Q: What does PET-OMat-S (machine-learned potential) give for Bi2CoIn2Ni in R3m, No. 160 (uniaxial strain ε = +2.25% along [0001])?
A: The E(ε) − E(0) is 1.299 meV/atom and the uniaxial tensile stress (negative in compression) is 0.832 GPa.

Task: estimate the DFT-PBE result for Ag2CuSn in Pm, No. 6 (uniaxial strain ε = +3.6% along [010]) (remark: doubtful).
Answer: E(ε) − E(0) 3.533 meV/atom

Task: estimate the CHGNet 0.3.0 (machine-learned potential) result for B20 ruthenium monosilicide ((001) biaxial strain, ε = -1.5%).
Answer: E(ε) − E(0) -1.960 meV/atom and mean in-plane stress (negative in compression) 0.816 GPa

Q: What does DFT (LDA) give for ordered ZnSe0.4Te0.6 in I-4m2, No. 119 (uniaxial strain ε = -3% along [001])?
A: The E(ε) − E(0) is 2.743 meV/atom and the uniaxial tensile stress (negative in compression) is -1.102 GPa.

Task: estimate the MACE-MPA-0 (machine-learned potential) result for AgCuIn2Pt4 in P4/mmm, No. 123 (uniaxial strain ε = -3% along [110]).
Answer: E(ε) − E(0) 8.572 meV/atom and uniaxial tensile stress (negative in compression) -5.902 GPa

Task: estimate the PET-MAD-S 1.6+D3(BJ) (machine-learned potential) result for S2SeZn3 in C222, No. 21 (+2.4% [010] uniaxial strain, lateral dimensions fixed).
Answer: E(ε) − E(0) 4.236 meV/atom and uniaxial tensile stress (negative in compression) 3.025 GPa

Task: estimate the PET-MAD-S 1.6 (machine-learned potential) result for ordered TaAs0.5P0.5 in Imm2, No. 44 (uniaxial strain ε = +2.25% along [100]).
Answer: E(ε) − E(0) 6.401 meV/atom and uniaxial tensile stress (negative in compression) 5.557 GPa

Task: estimate the PET-OMat-S (machine-learned potential) result for Co3Mn2Pd in P3m1, No. 156 (strained +6.75% in shear between [0001] and [11-20]).
Answer: E(ε) − E(0) 12.25 meV/atom and shear stress component 4.768 GPa

Task: estimate the DFT (LDA) result for CdIMgP in P3m1, No. 156 (+1% biaxial strain in (0001), no Poisson relaxation).
Answer: E(ε) − E(0) 1.927 meV/atom and mean in-plane stress (negative in compression) 1.111 GPa

Task: estimate the PET-OMat-S (machine-learned potential) result for LaP2Pd2 in I4/mmm, No. 139 ((001) biaxial strain, ε = +2.4%).
Answer: E(ε) − E(0) 8.187 meV/atom and mean in-plane stress (negative in compression) 3.189 GPa

Q: What does MACE-MPA-0 (machine-learned potential) give for Hf2N5Ti2V in I4/mmm, No. 139 ((001) biaxial strain, ε = +2%)?
A: The E(ε) − E(0) is 12.59 meV/atom and the mean in-plane stress (negative in compression) is 9.249 GPa.

Q: What does PBE+D3(BJ) give for BGaNP in P-6m2, No. 187 (uniaxial strain ε = +2.4% along [11-20])?
A: The E(ε) − E(0) is 9.356 meV/atom and the uniaxial tensile stress (negative in compression) is 8.402 GPa.

Task: estimate the DFT-PBE result for MgZnO2 in R-3m (-1.2% uniaxial strain along [0001]).
Answer: E(ε) − E(0) 1.236 meV/atom and uniaxial tensile stress (negative in compression) -3.139 GPa

Task: estimate the DFT-r2SCAN result for Al2AsIn4N4P in Cm, No. 8 (uniaxial strain ε = +1% along [010]).
Answer: E(ε) − E(0) 0.711 meV/atom and uniaxial tensile stress (negative in compression) 1.418 GPa

Q: What does DFT (LDA) give for Ge4TiV in F222, No. 22 ((001) biaxial strain, ε = -2.4%) (remark: doubtful)?
A: The E(ε) − E(0) is 13.52 meV/atom.

Task: estimate the CHGNet 0.3.0 (machine-learned potential) result for GaInO3 in R32, No. 155 ((10-10) biaxial strain, ε = -0.75%).
Answer: E(ε) − E(0) 0.832 meV/atom and mean in-plane stress (negative in compression) -1.438 GPa

Task: estimate the DFT-PBEsol result for In3PSb2 in Imm2, No. 44 (uniaxial strain ε = +1.5% along [100]).
Answer: E(ε) − E(0) 1.337 meV/atom and uniaxial tensile stress (negative in compression) 0.925 GPa

Task: estimate the PET-OMAD-S (machine-learned potential) result for ordered Sn0.25Ge0.375Si0.375 in Pm, No. 6 ((001) biaxial strain, ε = -2.4%).
Answer: E(ε) − E(0) 11.33 meV/atom and mean in-plane stress (negative in compression) -3.207 GPa

Q: What does DFT-PBE give for HfPbS3 in Pnma, No. 62 (uniaxial strain ε = -1% along [010])?
A: The E(ε) − E(0) is 0.751 meV/atom and the uniaxial tensile stress (negative in compression) is -0.935 GPa.

Task: estimate the GFN1-xTB (tight binding) result for AsIn4N3 in Amm2, No. 38 (+2% biaxial strain in (010), no Poisson relaxation).
Answer: E(ε) − E(0) 6.834 meV/atom and mean in-plane stress (negative in compression) 2.688 GPa

Q: What does DFT-PBE give for Ba2ZrPbO6 in Fm-3m (-1% biaxial strain in the (001) plane)?
A: The E(ε) − E(0) is 2.756 meV/atom and the mean in-plane stress (negative in compression) is -2.742 GPa.

Q: What does PET-OMAD-S+D3(BJ) (machine-learned potential) give for KLi4NbO5 in P-1 (+3% biaxial strain in the (001) plane)?
A: The E(ε) − E(0) is 11.56 meV/atom and the mean in-plane stress (negative in compression) is 5.768 GPa.

Task: estimate the SevenNet-l3i5+D3(BJ) (machine-learned potential) result for Al2O6SnZn in P-3m1, No. 164 ((0001) biaxial strain, ε = -1%).
Answer: E(ε) − E(0) 2.141 meV/atom and mean in-plane stress (negative in compression) -3.129 GPa

Q: What does MACE-MPA-0 (machine-learned potential) give for NbO6Sr2Ti in P4/mmm, No. 123 ((110) biaxial strain, ε = -2.4%)?
A: The E(ε) − E(0) is 15.35 meV/atom and the mean in-plane stress (negative in compression) is -8.251 GPa.